Simulation summary

rev-vdW-DF2 run on Fe3SSe2 in P4/nmm, -1.6% biaxial strain in the (001) plane finished: electronic DOS in a window of about ±0.4 eV centered on the Fermi energy = 0.754 states/eV per atom, maximum atom-resolved spin moment = 0.001 Bohr magnetons, elastic strain energy = 5.299 meV atom⁻¹, average in-plane stress (σxx + σyy)/2 (tensile > 0) = -2.855 GPa
DFT (PBEsol) run on Al₆N₅As in Cm, No. 8 finished: electronic DOS in a window of about ±0.4 eV centered on the Fermi energy = 0.024 states/eV per atom